Computed values

reaction AlH2(acac)* → AlH(acac)* + H* on Al/Ni-terminated NiAl(110), acac: acetylacetonate / harmonic transition-state theory on optB88-vdW//rev-vdW-DF2 (remark: the same calculation in rev-vdW-DF2 missed its lab check on barriers) / log10 of the forward rate constant in s⁻¹ (200 °C): 13.0 / log10 of the forward rate constant in s⁻¹ (300 °C): 13.1 / log10 of the forward rate constant in s⁻¹ (400 °C): 13.1 / log10 of the backward rate constant in s⁻¹ (300 °C, per site at unit coverages): 11.6 / log10 of the reaction probability per collision from the gas (300 °C): 0.0
As on In's site in free-standing monolayer InSe / r2SCAN+rVV10 (remark: such values missed their lab check) / transition level above valence band (0/-1): 2.07 eV / transition level below conduction band (0/-1): 0.00 eV / transition level relative to the vacuum level (0/-1): -4.20 eV / transition level above valence band (-1/-2): 2.54 eV / transition level below conduction band (-1/-2): -0.47 eV / transition level relative to the vacuum level (-1/-2): -3.73 eV
a Ge dangling bond (backed by two Ge and one O) near the interface of GeO2 on Ge(001), 0.9 Å into the Ge from interface 1, total charge 0, reaction: Ge• + H2O → Ge-OH + H / RPBE (remark: one path at one site in one model; the released atom ends up bonded, not free; an end point may not be fully relaxed; more than one step, with one saddle converged; not checked against measurements) / energy of the transition state relative to the neutral dangling bond alone and H2O in the gas: 2.29 eV
InP, Rh-on-In substitution / DD-RSH-CAM (remark: a charge may not be stable; unreliable, as a larger cell changes the relaxation energy greatly) / mean phonon energy (electron capture at charge +1): 23 meV
clean TiN(100) surface, reaction MoCp2H2 → MoH2(C5H5)* + C5H5* (MoCp2H2 = bis(cyclopentadienyl)dihydridomolybdenum) at a full inhibitor layer of bis(dimethylamino)dimethylsilane (bound by SiMe2(NMe2)2 → SiC4H12N* + C2H6N*; 1.1 per nm²), at a gas pressure of 10 Pa, in a 1.78 nm² simulation cell / transition-state theory on rev-vdW-DF2//r2SCAN+rVV10 (remark: not checked against measurements; with estimated vibrations) / log10 of the reverse rate constant in s⁻¹ (250 °C): -4.2 / log10 of the reaction probability per collision (250 °C): -24.0
SiO2(101) surface (α-cristobalite) bearing 4.9 OH/nm² as single silanols, reaction O-AlCl2* + H2O + H2O → O-AlCl(OH)* + HCl + H2O (co-reactant's ligand exchange; following O-H* + AlCl3 → O-AlCl2* + HCl; the grafted Al is bonded to one O and one OH of the surface), 1.63 nm² surface cell / r2SCAN+rVV10 (remark: this method missed its lab check on barriers; a lower path may exist; the saddle covers only part of the step) / activation barrier (from the adsorbed state): 1.32 eV / transition-state energy (relative to the separated reactants): -0.33 eV / reverse barrier (from the adsorbed products): 0.40 eV / overall barrier (largest rise from any state to a later one, desorption included): 1.78 eV
α-AlF3(01-12) at its fivefold site, reaction AlBr2* + F* → Al vacancy + AlFBr2(g) at a top Al atom (originally bonded to 5 F), 1.92 nm² cell / ωB97M-V//r2SCAN+rVV10 (remark: not checked against measurements; a state may be metastable) / desorption energy of the etch product: 4.38 eV
CCH2CH2C adsorbed on Ir(111) / rev-vdW-DF2 (remark: this method missed its lab check) / formation energy (against CH4(g) and H2(g)): 2.62 eV